Calculated properties

When Y₂SiO₇C (P1̄) is calculated with r2SCAN, the net magnetic moment μ is 0.00 μ_B/atom.